Q: What does r²SCAN give for CsLiAgF6 (#163)?
A: The density ρ is 3.784 g cm⁻³, the avg. NN distance r_NN is 2.096 angstrom, the a-axis length is 5.268 angstrom, the length of lattice vector c is 13.21 angstrom and the ⟨d⟩ from the Cs site to its 6 NNs is 2.932 angstrom.

Task: estimate the GGA-PBEsol result for Na2ReF6 (#164).
Answer: density ρ 4.986 g cm⁻³, avg. NN distance r_NN 2.063 angstrom, a-axis length 5.662 angstrom, length of lattice vector c 4.153 angstrom and ⟨d⟩ from the Na site to its 12 NNs 2.732 angstrom

Q: What does r²SCAN give for Bi2Se3 (#148)?
A: The density ρ is 6.737 g cm⁻³, the avg. NN distance r_NN is 2.936 angstrom, the a-axis length is 7.275 angstrom, the length of lattice vector c is 21.13 angstrom and the ⟨d⟩ from the Bi site to its 6 NNs is 2.950 angstrom.
As measured, Bi2Se3 (tetradymite, R-3m) has a density of 7.51 g/cm³.

Task: estimate the r²SCAN result for NiPtAl12 (P-1).
Answer: density ρ 4.537 g cm⁻³, avg. NN distance r_NN 2.654 angstrom, a-axis length 4.789 angstrom, b-axis length 5.645 angstrom, length of lattice vector c 8.665 angstrom and ⟨d⟩ from the Al site to its 12 NNs 2.789 angstrom

Task: estimate the GGA-PBEsol result for Bi6In2N (#225).
Answer: density ρ 10.47 g cm⁻³, avg. NN distance r_NN 2.715 angstrom, a-axis length 9.831 angstrom and mean distance between the Bi site and its first-shell neighbors 2.498 angstrom

Q: What does r²SCAN give for CrSe (#63)?
A: The density ρ is 5.642 g cm⁻³, the avg. NN distance r_NN is 2.679 angstrom, the a-axis length is 3.783 angstrom, the b-axis length is 6.544 angstrom, the length of lattice vector c is 6.227 angstrom and the ⟨d⟩ from the Cr site to its 8 NNs is 2.789 angstrom.
Measurements on CrSe (hexagonal, P63/mmc) find a density of 6.1 g/cm³ (298 K).

Q: What does r²SCAN give for ZrSn3S7Se (#160)?
A: The density ρ is 4.284 g cm⁻³, the avg. NN distance r_NN is 2.593 angstrom, the a-axis length is 7.458 angstrom, the length of lattice vector c is 18.12 angstrom and the ⟨d⟩ from the Zr site to its 6 NNs is 2.594 angstrom.

Task: estimate the r²SCAN result for Cu2ZnSnSeTe3 (#40).
Answer: density ρ 5.880 g cm⁻³, avg. NN distance r_NN 2.529 angstrom, a-axis length 8.536 angstrom, b-axis length 8.493 angstrom, length of lattice vector c 12.04 angstrom and ⟨d⟩ from the Zn site to its 4 NNs 2.618 angstrom

Task: estimate the HSE result for MgIn2SnN4 (#25).
Answer: density ρ 6.367 g cm⁻³, avg. NN distance r_NN 2.091 angstrom, a-axis length 3.650 angstrom, b-axis length 4.694 angstrom, length of lattice vector c 6.525 angstrom and ⟨d⟩ from the In site to its 5 NNs 2.226 angstrom

Task: estimate the r²SCAN result for La4SbP2S (#10).
Answer: density ρ 5.489 g cm⁻³, avg. NN distance r_NN 3.034 angstrom, a-axis length 7.516 angstrom, b-axis length 4.347 angstrom, length of lattice vector c 7.572 angstrom and lattice parameter β (conventional cell) 109.4 deg

Q: What does r²SCAN give for Ti3NbCoAl5 (#99)?
A: The density ρ is 4.706 g cm⁻³, the avg. NN distance r_NN is 2.700 angstrom, the a-axis length is 2.811 angstrom, the length of lattice vector c is 19.21 angstrom and the ⟨d⟩ from the Nb site to its 12 NNs is 2.868 angstrom.

Task: estimate the HSE result for BaGa2P2O7 (#155) (remark: doubtful: the cell's symmetry or starting geometry may have kept it from a lower structure).
Answer: density ρ 3.664 g cm⁻³, avg. NN distance r_NN 1.725 angstrom, a-axis length 4.970 angstrom, length of lattice vector c 28.65 angstrom and ⟨d⟩ from the P site to its 3 NNs 1.577 angstrom

Q: What does r²SCAN give for Ni3Ir (Immm)?
A: The density ρ is 13.21 g cm⁻³, the avg. NN distance r_NN is 2.436 angstrom, the a-axis length is 2.662 angstrom, the b-axis length is 4.196 angstrom, the length of lattice vector c is 8.287 angstrom and the mean distance between the Ni site and its first-shell neighbors is 2.596 angstrom.

Q: What does r²SCAN give for CrTiTaC3 (#44)?
A: The density ρ is 8.552 g cm⁻³, the avg. NN distance r_NN is 2.155 angstrom, the a-axis length is 3.093 angstrom, the b-axis length is 4.368 angstrom, the length of lattice vector c is 9.108 angstrom and the ⟨d⟩ from the Ti site to its 6 NNs is 2.170 angstrom.

Task: estimate the GGA-PBEsol result for DySnO (#129) (remark: not the ground state).
Answer: density ρ 8.293 g cm⁻³, avg. NN distance r_NN 2.498 angstrom, a-axis length 3.934 angstrom, length of lattice vector c 7.692 angstrom and ⟨d⟩ from the Dy site to its 4 NNs 2.225 angstrom

Task: estimate the r²SCAN result for BaLaFeHfO6 (I-4) (remark: not the ground state).
Answer: density ρ 7.602 g cm⁻³, avg. NN distance r_NN 2.155 angstrom, a-axis length 5.685 angstrom and length of lattice vector c 8.200 angstrom

Task: estimate the r²SCAN result for ordered InAs0.25Sb0.75 (#42).
Answer: density ρ 5.575 g cm⁻³ and avg. NN distance r_NN 2.733 angstrom

Q: What does r²SCAN give for V2Ta3W2C7 (#160)?
A: The density ρ is 12.56 g cm⁻³, the avg. NN distance r_NN is 2.163 angstrom, the a-axis length is 3.088 angstrom, the length of lattice vector c is 52.66 angstrom and the ⟨d⟩ from the W site to its 6 NNs is 2.184 angstrom.

Q: What does rev-vdW-DF2 give for Br (P21/c)?
A: The density ρ is 4.242 g cm⁻³, the avg. NN distance r_NN is 2.425 angstrom, the length of lattice vector c is 8.249 angstrom and the mean distance between the Br site and its first-shell neighbors is 2.425 angstrom.
Measurements on Br2 (solid, Cmce) find a density of 4.05 g/cm³ (solid).

Task: estimate the HSE result for BeHg3S4 (#215).
Answer: density ρ 6.821 g cm⁻³, avg. NN distance r_NN 2.300 angstrom, a-axis length 5.645 angstrom and ⟨d⟩ from the Hg site to its 4 NNs 2.560 angstrom

Task: estimate the r²SCAN result for WIn8 (#139).
Answer: density ρ 8.686 g cm⁻³, avg. NN distance r_NN 3.044 angstrom, a-axis length 10.14 angstrom, length of lattice vector c 4.095 angstrom and ⟨d⟩ from the In site to its 12 NNs 3.246 angstrom

Task: estimate the HSE result for BaPb2Te3 (#164).
Answer: density ρ 6.899 g cm⁻³, avg. NN distance r_NN 3.320 angstrom, a-axis length 4.732 angstrom, length of lattice vector c 11.60 angstrom and ⟨d⟩ from the Ba site to its 6 NNs 3.463 angstrom

Q: What does r2SCAN+D3(BJ) give for ordered SnSe0.25S0.75Te (#8)?
A: The density ρ is 5.656 g cm⁻³, the avg. NN distance r_NN is 2.721 angstrom, the a-axis length is 12.94 angstrom, the b-axis length is 7.842 angstrom, the length of lattice vector c is 9.053 angstrom and the lattice parameter β (conventional cell) is 132.1 deg.

Q: What does GGA-PBEsol give for AgGa5 (#140)?
A: The density ρ is 7.008 g cm⁻³, the avg. NN distance r_NN is 2.615 angstrom, the a-axis length is 6.430 angstrom, the length of lattice vector c is 10.46 angstrom and the mean distance between the Ga site and its first-shell neighbors is 2.853 angstrom.